beta-LiPb [Pm-3m], neutral Li-on-Pb antisite, 32-atom cell, Pb-rich / DFT-HSE06 (remark: doubtful: it includes the strain energy of another functional's geometry) / formation energy 0.59 eV
Ba8Rh3Ag [R-3m], neutral Ba vacancy defect (next to 1 Ag and 2 Rh), 24-atom host supercell, chemical potentials taken from the elemental phases / DFT-HSE06 (remark: doubtful: it includes the strain energy of another functional's geometry) / formation energy 1.17 eV
Ni5Sn [R32], neutral Ni vacancy defect (next to 10 Ni and 2 Sn), 24-atom supercell, Ni-rich conditions / DFT-r2SCAN / formation energy 1.08 eV
MgZn5S5Se [P3m1], neutral Zn on the Mg site, 48-atom host supercell, chemical potentials taken from the elemental phases / DFT-HSE06 / formation energy 1.16 eV
Cd4Zn4Se7Te [P3m1], neutral Se vacancy defect (site 5 of 7), 48-atom host supercell, chemical potentials taken from the elemental phases / DFT-PBEsol / formation energy 3.03 eV
La2Ir3PdAl4 [P-4m2], neutral Pd on the La site, 40-atom host supercell, chemical potentials taken from the elemental phases / DFT-PBEsol / formation energy 2.46 eV
HfZrSn2S8 [P2/m], neutral Sn vacancy defect (site 2 of 2), 24-atom host supercell, chemical potentials taken from the elemental phases / SCAN+rVV10 (remark: doubtful: it includes the strain energy of another functional's geometry) / formation energy 4.56 eV
MgRh6SiAs3 [P-6m2], neutral As vacancy, 33-atom cell, from the pure elements / SG4 (remark: doubtful: it includes the strain energy of another functional's geometry) / formation energy 2.94 eV
YAlSn2 [P4/mmm], neutral Al interstitial, 32-atom cell, from the pure elements / DFT-r2SCAN (remark: doubtful) / formation energy 1.36 eV
Sb2SSeTe, neutral S vacancy defect (site 1 of 2) in a sheet, 20-atom host supercell, chemical potentials taken from the elemental phases / PET-MAD-S 1.6 (machine-learned potential) / formation energy 1.54 eV
TaSnSe2 [P63/mmc], neutral B interstitial, 32-atom cell, from the pure elements / DFT-PBEsol (remark: doubtful: the cells may differ in a second way, such as a distortion that only some of them made, so their differences needn't come from the stated change) / formation energy 2.07 eV
Zn8S5Se2Te [P3m1], neutral Te on the Zn site (site 5 of 8), 48-atom host supercell, chemical potentials taken from the elemental phases / DFT-r2SCAN / formation energy 3.97 eV